First-principles data

* Ge3Si3C4 in C2, Sn atom occupying a Si lattice site (site 3 of 3), 1 out of 15: r2SCAN unit cell dimension a 4.636 Å, b 24.19 Å, c-axis length 3.279 Å, mean distance between the dopant and its 2 nearest neighbours 2.194 Å, atomic volume change ΔΩ/Ω_0 1.066 %